cubic CuAlCr4S8 [No. 216] was studied in DFT-PBE, where its V/N equals 17.7 A^3/atom.

Within MACE-MPA-0 (machine-learned potential), IrPt2NiSi4 [Pm] is found to have a V/N of 14.3 A^3/atom.

orthorhombic TiPtSi [No. 62] (+1% biaxial strain in the (001) plane) was studied in MACE-MPA-0 (machine-learned potential), where its V/N equals 15.2 A^3/atom.

2H-Si0.5Ge0.5 was studied in DFT (r2SCAN), where its V/N equals 21.3 A^3/atom.

TaNbP2 [Pmm2] (-0.5% biaxial strain in the (010) plane) was studied in DFT-PBEsol, where its V/N equals 15.4 A^3/atom.

trigonal ordered GaP0.5As0.5 [No. 156] was studied in MACE-MPA-0 (machine-learned potential), where its V/N equals 22.3 A^3/atom.

Within MACE-MPA-0 (machine-learned potential), MnFe2Pd3Ni6 [Pm] (-1.5% uniaxial strain along [001]) is found to have a V/N of 12.5 A^3/atom.

trigonal ordered PbS0.5Se0.5 [No. 156] was studied in PET-OMAD-S (machine-learned potential), where its V/N equals 33.3 A^3/atom.

Within DFT-PBEsol, tetragonal MnFePtCo [No. 99] (+1.2% biaxial strain in the (100) plane) (remark: doubtful) is found to have a V/N of 12.6 A^3/atom.

Within PBE+D3(BJ), trigonal MoSSe [No. 164] (P-3m1 order with 10% unlike pairs) is found to have a V/N of 18.5 A^3/atom.

Within MACE-MPA-0 (machine-learned potential), monoclinic CoPtNi6Si4 [No. 6] (+1.6% uniaxial strain along [010]) is found to have a V/N of 11.5 A^3/atom.

monoclinic ordered Ge0.25Si0.75O2 [No. 5] (-2.4% uniaxial strain along [010]) was studied in AM05, where its V/N equals 13.4 A^3/atom.